SrNi4Ga2(101) surface [I4/mcm] (5.2 Å thick film) was studied in DFT-PBEsol, where its density of states within about 0.2 eV of the Fermi level equals 0.830 states/eV per atom.
Br substituting for S (site 6 of 7) in a sheet of Hf5S7Se3 (1 in 14) was studied in MS-PBEl (remark: doubtful), where its net spin moment of the cell equals 0.333 μB and its largest spin moment on one atom equals 0.055 μB.
Within DFT-PBEsol, the neutral S vacancy (V(S)) (3-fold site) in Ta4AlS8 [I-4m2] (26 atoms per supercell) is found to have a density of states within about 0.4 eV of the Fermi level of 0.390 states/eV per atom.
Within DFT-HSE06, a sheet of Fe2Ga2S5 [P63/mmc] (1-layer slab) (remark: not the ground state; doubtful) is found to have a computed band gap of 1.40 eV.
BaPd2GaSb [P4/nmm] was studied in DFT-PBEsol, where its density of states within about 0.2 eV of the Fermi level equals 0.630 states/eV per atom.
Within rMS-RPBEl, RaAs2O6(10-11) surface [P-31m] (10.4 Å thick film) is found to have an electron affinity of 2.93 eV.
Within r2SCAN+D3(BJ)-ATM, the (11-20) surface of ZnO [R3m] (4.8 Å film) is found to have an ionization potential of 6.05 eV. Measurements on ZnO (P63mc) find an ionisation energy of 8 eV (approximate).
Br substituting for S (2-fold site) in SbAsS3 [Pnma] (1 in 24) was studied in rVV10 (remark: doubtful), where its substitution energy equals 0.11 eV.
Within DFT-HSE06, Br substituting for Se in Pd5InSe [P4/mmm] (1 in 4) is found to have a density of states within about 0.4 eV of the Fermi level of 0.333 states/eV per atom.
Sr2Ca2Bi2S(100) surface [I4/mmm] (12.9 Å thick film) was studied in DFT-PBEsol, where its surface energy equals 0.63 J/m2.
ZrNbCAs(11-20) surface [P-3m1] (5.0 Å thick film) was studied in optB88-vdW, where its computed band gap equals 0.00 eV.
Y5N [R-3m] was studied in PET-OMAD-S (machine-learned potential), where its shear modulus (Hill average) equals 29.03 GPa, its Young's modulus (Hill average) equals 72.81 GPa, its elastic constant C11 equals 107.2 GPa, its elastic constant C12 equals 31.74 GPa, its elastic constant C13 equals 18.01 GPa and its elastic constant C33 equals 96.36 GPa.
Within DFT-PBEsol, ScS(10-10) surface [P63/mmc] (6.1 Å thick film) is found to have a surface energy of 0.99 J/m2.
Within DFT-PBEsol, Al2Ga2STe5 [P1] is found to have a lattice constant a of 4.051 Å, a lattice constant b of 7.087 Å, a lattice constant c of 11.01 Å, a density of 4.891 g/cm³, a mean distance to the nearest neighbour of 2.515 Å and a mean distance from S to its 3 nearest neighbours of 2.368 Å.
A (101) film of BaMgAu (~12 Å thick, indexed on the ordered crystal's axes) was studied in DFT-r2SCAN, where its density of states within about 0.2 eV of the Fermi level equals 0.742 states/eV per atom.
Bi on the Sn site (Bi(Sn)) in hexagonal Ti3Sn (site fraction 1/6) was studied in r2SCAN+SOC, where its density of states within about 0.4 eV of the Fermi level equals 1.138 states/eV per atom.